DFT (PBE) gives In₂Al₂O₃S₃ (R3, rhombohedral) an a of 5.780 angstrom, a c-axis lattice parameter of 15.59 angstrom, a crystal density of 4.725 g cm⁻³, a mean nearest-neighbour distance of 2.172 angstrom, a smallest first-neighbour distance of indium of 2.399 angstrom and a longest In–neighbour distance in the first coordination sphere of 2.630 angstrom.

DFT (PBEsol) gives ZrSiC2 (P63mc) an electron effective mass m* of 0.45 mₑ.

SevenNet-l3i5 (machine-learned potential) predicts that Ge₈S₃Se₂Te₃ (C2/m, monoclinic) has a ΔHf of -0.14 eV per atom.

PET-OMAD-S+D3(BJ) (machine-learned potential) gives SnSi₂C₃ (P3m1, trigonal) (remark: without LO-TO splitting) a highest-frequency Γ mode without LO–TO splitting of 865 cm⁻¹.

DFT (PBEsol) predicts that In₃Al₄P₃As₄ (R3m, rhombohedral) (+0.8% strain applied along the [0001] axis) has a computed bandgap of 0.77 eV.

DFT (PBE) gives Pb₃HfZr₂O₉ (Cmmm, orthorhombic) (remark: doubtful) a direction-averaged hole mass mh (harmonic mean) of 0.518 mₑ.

PET-MAD-S 1.6 (machine-learned potential) predicts that Sn₂ScTaO₆ (Fm3̄m, cubic) has a cell volume per atom of 13.3 Å³ per atom.

DFT (PBEsol) predicts that a two-dimensional (2D) nanosheet of GeTe (germanium telluride) (isotropic in-plane strain of -1%) has an EA of 3.49 eV.

HSE06@PBE predicts that GaAl2Sb3 (Imm2) (+2.25% uniaxial strain along [010], other dimensions held) has a computed minimum direct band gap of 1.391 eV.

vdW-DF-cx predicts that NbVN2 (P3m1) (+1% uniaxial strain along [1-100]) has a mean Fermi speed of 2.665 10⁵ m/s.

DFT (PBEsol) predicts that TiZr3O8 (C222) has a cell volume per atom of 13.5 Å³ per atom.

DFT (PBEsol) gives HfWAlC (P6̄m2, hexagonal) (P = 2 GPa) a DOS near EF (about ±0.2 eV) of 0.532 states/eV per atom.

rVV10 predicts that ZrSi₃C₂Ge₂ (R3m, rhombohedral) (P = 10 GPa) has a computed bandgap of 0.00 eV.

DFT (PBE) predicts that Y2CoAl8 (P4/mmm) has a compression modulus of 86 GPa.

non-SCC DFTB (tight binding) gives SiO₂ (silica) (Imma, orthorhombic) (under biaxial strain of +0.8% in the (100) plane) an E_strain of 1.310 meV atom⁻¹ and a mean in-plane stress (negative in compression) of 1.490 GPa.

DFT (PBE) predicts that a two-dimensional (2D) nanosheet of Sb₂Te₃ (antimony(III) telluride) (isotropic in-plane strain of -2%) (remark: without LO-TO splitting) has a highest-frequency Γ mode without LO–TO splitting of 177 cm⁻¹.